Calculated properties

Q: What does B2GP-PLYP-D3(BJ)//ωB97X-D3(BJ) give for the gas-phase dissociative ionization e⁻ + GeHMe2Cl → GeHMe2⁺ + Cl + 2 e⁻ (remark: not checked against measurements)?
A: The 0 K thermochemical limit for the reaction is 11.06 eV.